Calculated properties

| Crystal | Symmetry | Case | Functional | Remark | Result |
|---|---|---|---|---|---|
| zinc-blende AlAs | F-43m | neutral Al-on-As antisite, 32-atom cell | PBE+D3 | - | net spin magnetization integrated over the cell 1.928 Bohr magnetons; maximum local spin moment 0.693 Bohr magnetons |
| zinc-blende InAs | F-43m | neutral F interstitial, 32-atom cell | WC | doubtful | net spin magnetization integrated over the cell 0.001 Bohr magnetons; maximum local spin moment 0.000 Bohr magnetons |
| HgMnO$_{3}$ | Pm$\bar{3}$m, #221 | neutral Mn vacancy, 40-atom simulation cell | DFT-HSE06 | - | net spin magnetization integrated over the cell 19.72 Bohr magnetons; maximum local spin moment 2.512 Bohr magnetons |
| AlTaN$_{2}$O | Cc, #9 | neutral N vacancy (next to 1 Al and 2 Ta), 40-atom simulation cell | DFT-r2SCAN | - | net spin magnetization integrated over the cell 1 Bohr magnetons; maximum local spin moment 0.089 Bohr magnetons |
| Sr$_{2}$HfTiO$_{6}$ | I4/m, #87 | neutral Sr vacancy, 40-atom simulation cell | HSEsol | doubtful | net spin magnetization integrated over the cell 2 Bohr magnetons |
| α-CsCl | - | neutral Cs vacancy, 32-atom simulation cell | DFT-PBEsol | doubtful: the moment doesn't fit the electron count, so bands are partly filled on this k-mesh | net spin magnetization integrated over the cell 0.772 Bohr magnetons; maximum local spin moment 0.056 Bohr magnetons |
| Al$_{4}$P$_{3}$As | Amm2, #38 | neutral P vacancy (site 1 of 2), 32-atom simulation cell | r²SCAN+D4 | doubtful | net spin magnetization integrated over the cell 0.333 Bohr magnetons; maximum local spin moment 0.034 Bohr magnetons |
| K$_{2}$PdCl$_{4}$ | P4/mmm, #123 | neutral K vacancy, 28-atom simulation cell | TPSS | - | net spin magnetization integrated over the cell 0.998 Bohr magnetons; maximum local spin moment 0.137 Bohr magnetons |
| MgAl2SiO6 | P-3m1 | neutral Mg-on-Al antisite, 40-atom cell | PBE+D3(BJ) | doubtful | net spin magnetization integrated over the cell 0.372 Bohr magnetons; maximum local spin moment 0.186 Bohr magnetons |
| Al$_{2}$AsSb | Cm, #8 | neutral Sb vacancy (site 1 of 2), 32-atom simulation cell | DFT-r2SCAN | - | net spin magnetization integrated over the cell 1 Bohr magnetons; maximum local spin moment 0.128 Bohr magnetons |
| SrCaTi2O6 | Cmcm | Fe substituting for Ti, 25% Fe | DFT-r2SCAN | - | net spin magnetization integrated over the cell 4 Bohr magnetons; maximum local spin moment 3.370 Bohr magnetons |
| Fe$_{2}$B | I4/mcm, #140 | Mn-for-Fe substitution, 25% Mn doping | DFT-PBEsol | doubtful | net spin magnetization integrated over the cell 5.396 Bohr magnetons |
| Cd$_{4}$HgTe$_{5}$ | Cm, #8 | Sb-for-Cd substitution (site 4 of 4), 1 in every 12 substituted | DFT-PBE | doubtful: the moment doesn't fit the electron count, so bands are partly filled on this k-mesh | net spin magnetization integrated over the cell 0.556 Bohr magnetons; maximum local spin moment 0.123 Bohr magnetons |
| Cd$_{4}$S$_{3}$Se | P3m1, #156 | neutral Cd vacancy (site 1 of 4), 32-atom simulation cell | DFT-PBEsol | doubtful | net spin magnetization integrated over the cell 0.113 Bohr magnetons; maximum local spin moment 0.033 Bohr magnetons |
| Li3FeF6 | P-31m | Ni substituting for Li (site 2 of 2), 1 in 9 | PBE+U | doubtful: the cell isn't fully relaxed | net spin magnetization integrated over the cell 16 Bohr magnetons; maximum local spin moment 4.273 Bohr magnetons |
| MgInAlO4 | Imma | neutral Mg vacancy, 28-atom cell | DFT-PBEsol | - | net spin magnetization integrated over the cell 2 Bohr magnetons; maximum local spin moment 0.434 Bohr magnetons |
| GeSiO$_{4}$ | C222$_{1}$, #20 | neutral Si vacancy, 24-atom simulation cell | PBEsol+D3 | - | net spin magnetization integrated over the cell 4 Bohr magnetons; maximum local spin moment 0.598 Bohr magnetons |
| CrCl$_{3}$ | - | Ti-for-Cr substitution in a sheet, 1 in every 8 substituted | revPBE | - | net spin magnetization integrated over the cell 22 Bohr magnetons; maximum local spin moment 2.905 Bohr magnetons |
| HfZrO4 | Pc | F substituting for O (site 4 of 4), 12.5% F | PBE0 | doubtful | net spin magnetization integrated over the cell 1 Bohr magnetons; maximum local spin moment 0.291 Bohr magnetons |
| alpha-PbO2-type SnO$_{2}$ | - | neutral Sn vacancy, 48-atom simulation cell | DFT-r2SCAN | - | net spin magnetization integrated over the cell 4 Bohr magnetons; maximum local spin moment 0.784 Bohr magnetons |
| CrO$_{3}$ | Ama2, #40 | neutral O vacancy (site 1 of 3), 32-atom simulation cell | DFT (LDA) | - | net spin magnetization integrated over the cell 2 Bohr magnetons; maximum local spin moment 1.145 Bohr magnetons |
| CrReO$_{4}$ | P$\bar{4}$3m, #215 | N-for-O substitution, 6.25% N doping | optB88-vdW | doubtful: the moment doesn't fit the electron count, so bands are partly filled on this k-mesh | net spin magnetization integrated over the cell 18.88 Bohr magnetons; maximum local spin moment 3.807 Bohr magnetons |
| AuCrV$_{2}$O$_{7}$ | C2, #5 | neutral interstitial Cr, 33-atom simulation cell | DFT-PBEsol | - | net spin magnetization integrated over the cell 15 Bohr magnetons; maximum local spin moment 2.416 Bohr magnetons |
| Sr$_{2}$TiNbO$_{6}$ | P4/mmm, #123 | Co-for-Ti substitution, 1 in every 4 substituted | HSEsol | - | net spin magnetization integrated over the cell 1.445 Bohr magnetons; maximum local spin moment 2.566 Bohr magnetons |
| Hf$_{2}$ZrSnO$_{8}$ | Pmmm, #47 | Y-for-Hf substitution (site 1 of 2), 1 in every 4 substituted | DFT-r2SCAN | doubtful: the moment doesn't fit the electron count, so bands are partly filled on this k-mesh | net spin magnetization integrated over the cell 0.673 Bohr magnetons; maximum local spin moment 0.067 Bohr magnetons |
| Ga$_{2}$AsSb | P3m1, #156 | neutral interstitial As, 36-atom simulation cell | DFT-PBEsol | doubtful | net spin magnetization integrated over the cell 0.239 Bohr magnetons; maximum local spin moment 0.031 Bohr magnetons |
| antiperovskite Ca$_{3}$PbO | Pm$\bar{3}$m, #221 | Cd-for-Pb substitution, 1 in every 8 substituted | BLYP | doubtful | net spin magnetization integrated over the cell 0.000 Bohr magnetons |
| SnGeSi$_{10}$ | Cm, #8 | neutral Si vacancy (site 2 of 6), 36-atom simulation cell | SCAN | doubtful | net spin magnetization integrated over the cell 0.245 Bohr magnetons; maximum local spin moment 0.042 Bohr magnetons |
| 8H-SiC | - | Al-for-Si substitution (site 1 of 4), 12.5% Al doping | PBE+D3 | doubtful | net spin magnetization integrated over the cell 0.109 Bohr magnetons; maximum local spin moment 0.055 Bohr magnetons |
| Sn$_{4}$Se$_{7}$S | P3m1, #156 | Sb-for-Se substitution (site 3 of 3), 1 in every 21 substituted | rVV10 | doubtful | net spin magnetization integrated over the cell 0.456 Bohr magnetons; maximum local spin moment 0.041 Bohr magnetons |
| CdCl$_{2}$ | R$\bar{3}$m, #166 | Sb-for-Cd substitution, 25% Sb doping | DFT (LDA) | - | net spin magnetization integrated over the cell 1 Bohr magnetons; maximum local spin moment 0.448 Bohr magnetons |
| Bi$_{2}$In$_{2}$As$_{3}$Br$_{3}$ | - | neutral Br vacancy (site 1 of 3) in a sheet, 20-atom simulation cell | rVV10 | doubtful | net spin magnetization integrated over the cell 0.366 Bohr magnetons; maximum local spin moment 0.039 Bohr magnetons |